DFT results

When Mo4 Nb1 Ta1 W2 in P2/m is calculated with DFT (PBEsol), the volume is 15.9 Å³ per atom.

When Ga1 Ni1 Ru3 Y4 in Cm is calculated with DFT (PBEsol), the calculated electronic band gap is 0.00 eV.

When the (100) facet of Cl4 Cs2 I2 Pd1 in I4/mmm (film thickness 12.1 Å) is calculated with HISS, the VBM depth below vacuum is 7.59 eV.

When In1 Mg1 Rh2 in Cmcm is calculated with AM05 (remark: doubtful: the cell and its end members may not have kept one structure), the E$_{mix}$ (ref. Rh$_{3}$In and Mg$_{3}$In, both P63/mmc) is -369.5 meV atom⁻¹.

We ran SCAN+rVV10 on Mo1 Nb1 W2 in Immm and found that its volume is 16.0 Å³ per atom.

When Au6 In2 Sn1 in C2/m is calculated with hybrid DFT (HSE06) (remark: doubtful: it includes the strain energy of another functional's geometry), the formation enthalpy is -0.12 eV atom⁻¹.

We ran mBEEF on W2V2S5Te3 in P3m1 and found that its DOS within ~0.4 eV of E$_{F}$ is 0.238 states/eV per atom, its electron spin polarization in an energy window around E$_{F}$ is 14.65 % and its largest on-site spin moment is 1.293 Bohr magnetons.

When the (110) surface of Zr5C2N3 in I4/mmm (9.2 Å film) is calculated with DFT (r2SCAN), the WF is 2.55 eV.

We ran DFT (PBEsol) on Pb6 S2 Se1 Te3 in Cm and found that its bulk modulus is 50 GPa.

When Sn-site Al (AlSn) in Mo1 Re1 S8 Sn2 in P$\bar{6}$m2 (doped with 25% aluminum) is calculated with DFT (LDA), the DOS within ~0.4 eV of E$_{F}$ is 0.333 states/eV per atom.

When the (100) facet of Hf1 Mo1 N1 in P4/nmm (film thickness 9.5 Å) is calculated with r²SCAN+rVV10+SOC, the WF is 3.59 eV.

We ran DFT (LDA) on the (010) facet of trilithium niobate in Pmn2$_{1}$ (film thickness 11.2 Å) and found that its electron affinity is 1.44 eV.